We ran TASK on interstitial H near the interface of SiO2 with the polar 4H-SiC faces, (0001) and (000-1) (1.0 Å into the 4H-SiC from interface 1, the Si face, (0001), of 4H-SiC against SiO2, bonded to 1 C + 1 Si at charge +1, bonded to 3 Si at charge -1) (remark: one site in one model; a metastable level in HSE06; the same calculation in HSE06 missed its lab check) and found that its E(+1/0) − EV in terms of the 4H-SiC valence band edge is 2.27 eV.